{"compound": "H–O bond breaking in OH* to yield H* and O* on Si-terminated IrSi(011) (crystal axes b < a < c)", "method": "harmonic transition-state theory on r²SCAN+rVV10//rev-vdW-DF2", "remark": "the same calculation in rev-vdW-DF2 missed its lab check on barriers", "log10 of the forward rate constant in s⁻¹ (200 °C)": -2.2, "log10 of the forward rate constant in s⁻¹ (300 °C)": 0.4, "log10 of the forward rate constant in s⁻¹ (400 °C)": 2.2, "log10 of the backward rate constant in s⁻¹ (300 °C, per site at unit coverages)": 9.1}
{"compound": "the reaction cyclo[C(CCH)CCHCHCHCH]* → cyclo[C(C)CCHCHCHCH]* + CH* on Ru(10-15)", "method": "rev-vdW-DF2", "C-C distance in the transition state (breaking bond) [Å]": 2.06, "magnitude of the transition state's imaginary frequency (rigid slab) [cm-1]": 351, "net Bader charge on the adsorbate in the transition state [e]": -1.38, "zero-point correction to the forward barrier [eV]": -0.06}